According to DFT (r2SCAN), an O atom (bonded to 3 In and 1 Ga at 1.86 to 2.26 Å) in amorphous indium gallium zinc oxide with an atomic ratio of In:Ga:Zn = 1:3:2 (sample 1, generated by quenching, no defect introduced) (remark: such values missed their lab check; a learned potential made the glass) has a ¹⁷O QCC (C_Q) of -2.91 MHz and a quadrupolar asymmetry parameter η_Q of 0.85.
According to DFT (r2SCAN), β-Ga2O3:Nb (C2/m) with [Nb] = 3.2×10²¹ cm⁻³ (8.33% of the Ga sites) (ordered array of neutral impurities, 6 nearest-neighbor O, pure host's r2SCAN lattice, local symmetry C_s, spin-orbit coupling neglected) (remark: not checked against measurements; one dopant per cell can't show mixed charge states; dopant states pin the Fermi level, so the carrier count is an estimate) has a free electrons per dopant of 0.18.
According to r2SCAN+rVV10, a free-standing (100) slab of monoclinic (P21/c) ZrO2 with 6 cation layers (each face with 2 extra O in peroxide form per 28 Å² surface cell) (remark: not checked against measurements; rough) has an E(triplet) − E(singlet) of 3.1 eV.
According to DFT (r2SCAN), AlN (aluminium nitride) [#186] (hexagonal wurtzite, tensile loading parallel to [10-10], cell otherwise free to deform) has a minimum Al–N distance at maximum stress among atoms that are neighbors in the unstrained crystal of 1.91 Å and a maximum Al–N bond length at peak stress (bonds as defined in the unstrained crystal) of 2.05 Å.
At the one-shot HSE06 on r2SCAN+rVV10 orbitals and geometries level, a polar o-phase (Pca21) Hf0.5Zr0.5O2 (010) film with 8 layers of metal ions and vacuum on both sides ([001] polar axis, Hf and Zr on alternating atomic planes, H2O adsorbed on both surfaces at 2 per 27 Å² each) (remark: not checked against measurements) shows an energy with respect to the bulk monoclinic (P21/c) phase and isolated H2O at 0 K of 61.2 meV per cation and a total energy of the corresponding bulk phase relative to the bulk m-phase (P21/c) of 66.1 meV per cation.
At the hybrid DFT (HSE06) level, the F-vacancy pair (F_i–V_Si) in 4H-carborundum (4H polytype, charge -2, spin 1/2, on the quasi-cubic site of Si, about Cs symmetry, nucleus: Si with 4 C at 1.83 to 1.90 Å, 1.83 Å from the atom with the most spin) (remark: the isotropic part lacks core polarization) shows a smallest-magnitude principal value of the ²⁹Si hyperfine tensor of 31.1 MHz, a ²⁹Si principal hyperfine coupling constant (intermediate in magnitude) of 32.9 MHz and a largest-magnitude principal value of the ²⁹Si hyperfine tensor of 35.4 MHz.
According to ωB97M-V/C-PCM//B3LYP-D4, the reaction H2O + [Si(O)(OH)2(OSiH3)]⁻ = SiH3(OH) + [Si(O)(OH)3]⁻ (aqueous, as written) (1 M undissociated species in pure water, implicit solvent only) (remark: checked against only a few measurements) has a reaction Gibbs energy Δ_rG at 25 °C of 8.7 kJ/mol.
According to HSE06 on r2SCAN+rVV10 geometries, polar Pca2₁ orthorhombic HfO2 (epitaxially strained to the (001) plane of the polar phase at -1% biaxial strain, in its own lowest-energy orientation) (remark: not checked against measurements) has a highest occupied state relative to that of the polar Pca2_1 film (anion alignment) of 0.00 eV and a conduction band minimum relative to that of the polar Pca21 film (aligned at the anions) of 0.00 eV.
According to DFT (r2SCAN), Pd on Si's site in β-Si3N4 [P63/m] (net spin 3 μB at charge -1 and 2 μB at charge -2) (remark: the spin is unsure; this method missed its lab check) has a (2−/−) level relative to the valence band maximum of 2.25 eV and a (2−/−) level's depth below the conduction band minimum of 2.74 eV.
At the scalar-relativistic MP2 level, an isolated system of one neutral indium atom and one neutral lead atom (lowest-energy electronic solution found, head-on encounter, energy as E_CM) (remark: not checked against measurements) shows a distance of closest approach at 300 eV of 1.034 Å.
According to B3LYP-D4/C-PCM with no outer waters, the aqueous species Ni(OH)3(H2O)3⁻ (distorted octahedral, triplet) has a highest normal-mode frequency (harmonic) of 3813 cm^-1.
According to HSE06 on r2SCAN+rVV10 geometries, polar orthorhombic (Pca21) ZrO2 with Gd on 6.25% of the cation sites and compensating vacancies on 1.56% of the O sites ((001) film at -3% biaxial strain, one quasi-random Zr30Gd2O63 cell, uniform polarization reversal through the tetragonal structure) (remark: 4f levels left out) has a calculated energy gap (at the transition state) of 5.28 eV.